* NH$_2$/NH-terminated amorphous Si$_3$N$_4$ (4.3 NH$_2$/nm², 4.3 NH/nm²), reaction Ru(tmm)(CO)3 → Ru(tmm)(CO)2* + CO (Ru(tmm)(CO)3 = tricarbonyl(trimethylenemethane)ruthenium) at a full inhibitor layer of benzoic acid (bound by PhCOOH + NH2* → C7H5O2* + NH3; 4.3 per nm²), less one molecule per cell,, 1.16 nm² cell: r2SCAN+rVV10 (remark: not checked against measurements; its edge-sharing tetrahedra may be unusually reactive; one patch of a glass that a learned potential made; the slab has a lower form) energy change of reaction from isolated reactants to adsorbed products 1.65 eV, overall reaction energy, separated reactants to separated products 1.83 eV
* monolayer MoS2, with one top S in 16 missing, etch step O3(g) → O (on 3 Mo) + O2 (near the surface, with no covalent bond to it) (O3 breaking its O-O bond), 1.40 nm² cell: HSE06-D3(BJ)//r2SCAN+rVV10 (remark: not checked against measurements) energy of reaction, separated reactants to product -6.18 eV